{"formula": "Na2YScSe4", "sg": "R-3m", "xc": "HSE", "calculated lowest direct bandgap [eV]": 3.11}